DFT results

Task: estimate the HSE06 hybrid DFT result for Rb4Ce3USe8 in R-3m, rhombohedral.
Answer: calculated VBM–CBM gap 1.2 eV

Q: What does r2SCAN+rVV10 give for Ba2Ag2Br in R-3m, rhombohedral?
A: The calculated VBM–CBM gap is 0.0 eV.

Q: What does HSE06 hybrid DFT give for Tl2VBr2Cl4 in C2/m, monoclinic?
A: The calculated VBM–CBM gap is 1.5 eV.

Task: estimate the HSE06 hybrid DFT result for K3Hg2Cl7 in I4/mmm, tetragonal.
Answer: calculated VBM–CBM gap 1.7 eV

Task: estimate the HSE06 hybrid DFT result for Pr3Si2S8Br in C2/c, monoclinic (remark: 4f levels left out).
Answer: calculated VBM–CBM gap 3.7 eV

Task: estimate the HSE06 hybrid DFT result for PbVBr4 in C2/m.
Answer: calculated VBM–CBM gap 3.0 eV

Task: estimate the HSE06 hybrid DFT result for TlIBr4 in C2/c, monoclinic.
Answer: calculated VBM–CBM gap 1.8 eV

Task: estimate the r2SCAN+rVV10 result for FrAsH in C2/m, monoclinic.
Answer: calculated VBM–CBM gap 0.7 eV

Q: What does HSE06 hybrid DFT give for C11H14O5 in P21, monoclinic?
A: The calculated VBM–CBM gap is 4.7 eV.

Q: What does HSE06 hybrid DFT give for PtIn6Ge2 in P-62m, hexagonal?
A: The calculated VBM–CBM gap is 0.0 eV.

Task: estimate the HSE06 hybrid DFT result for Nd4Cu2O7 in C2/m, monoclinic (remark: 4f levels left out).
Answer: calculated VBM–CBM gap 3.2 eV

Task: estimate the HSE06 hybrid DFT result for CoMn2TiO6 in R3, rhombohedral.
Answer: calculated VBM–CBM gap 1.7 eV